DFT results

monoclinic NiZr2S4 (Cm), -3% uniaxial strain parallel to [010] by r2SCAN → largest Zr–ligand distance in the first coordination shell 2.984 Å, mean strain normal to the load axis 0.725 %
θ-Al2O3 (C2/m), +1.2% uniaxial strain along [100] by r2SCAN → effective mass of electrons 0.39 m_0
orthorhombic ZnAg2I4 (Aem2) by GFN1-xTB (tight binding) (remark: doubtful) → hole effective mass (harmonic mean over directions) 1.105 m_0
trigonal Mo2TiS2Se4 (P3m1), [1-100] axis strained by -3%, remaining dimensions unchanged by rev-vdW-DF2 → DOS within ~0.2 eV of EF 0.257 states/eV per atom, strain energy 10.24 meV/atom, uniaxial normal stress (compression negative) -5.314 GPa
TiCo (Pm-3m) by PBEsol+SOC (remark: doubtful) → magnetization M 0.34 μB/atom
orthorhombic Al2InSb3 (Imm2) by PBEsol → effective mass of electrons 0.05 m_0
hexagonal Zr5Sb4 (P63/mcm), -2% equibiaxial strain in (11-20) by r2SCAN → ε⊥ (normal to the (11-20) plane) 1.846 %
rhombohedral AlLuB2O6 (R-3) by r2SCAN → average volume per atom 9.5 Å³ per atom
Ruddlesden-Popper TiSr2O4 (I4/mmm), shear strain of +3% between the [110] and [001] directions by SCAN (remark: doubtful) → hole effective mass (harmonic mean over directions) 1.509 m_0
monoclinic BiSnS (C2/m), pressure: 3 GPa by TM → DOS within ~0.2 eV of EF 0.224 states/eV per atom
cubic SrSiO3 (Pm-3m), -0.5% equibiaxial strain in (001) by PET-OMAD-S (machine-learned potential) → strain energy 0.547 meV/atom, mean in-plane stress (negative in compression) -1.800 GPa
GeSnC (Fdd2) by BEEF-vdW (remark: doubtful: the cells may differ in a second way, such as a distortion that only some of them made, so their differences needn't come from the stated change) → DOS within ~0.4 eV of EF 0.320 states/eV per atom